Calculations on RbHI2 [I4/mcm, no. 140] with EV93 (remark: doubtful) yield a hole mass (harmonic mean over directions) of 1.021 m_e.
Calculations on Cd2PbSrO2S2 [P3m1, no. 156] with mBEEF yield a hole mass (harmonic mean over directions) of 3.659 m_e.
Calculations on TlBaO6I [P312, no. 149] with r2SCAN meta-GGA (remark: doubtful) yield a hole mass (harmonic mean over directions) of 5.793 m_e.
With r2SCAN meta-GGA, we obtain for Sr2SbH [P4/nmm, no. 129] a hole mass (harmonic mean over directions) of 0.581 m_e.
With PBEsol+D3(BJ), we obtain for CsBeBrCl2 [Cc] (remark: doubtful) a hole mass (harmonic mean over directions) of 2.409 m_e.
Calculations on CdAg2SiSeTe3 [Cm, no. 8] with mBJ (remark: doubtful) yield a hole mass (harmonic mean over directions) of 0.637 m_e.
With DFT-LDA, we obtain for GaAgMg2Te4 [I-42m, no. 121] a hole mass (harmonic mean over directions) of 0.284 m_e.
Calculations on Cu2CaSiSe4 [I-42m, no. 121] with r2SCAN meta-GGA yield a hole mass (harmonic mean over directions) of 0.733 m_e.